We ran DFT-PBEsol on intermetallic Y2Rh2Zn (C2/c, no. 15) and found that its B0 is 106 GPa.

When Zr2AuAl2 (P4/mbm) is calculated with PET-OMat-S (machine-learned potential), the B0 is 110 GPa.

When Ba6CaMg (I4/mmm) is calculated with MACE-MPA-0 (machine-learned potential), the B0 is 11 GPa.

When intermetallic Mg4IrCu (P4/mmm, no. 123) is calculated with PET-OMat-S (machine-learned potential), the B0 is 65 GPa.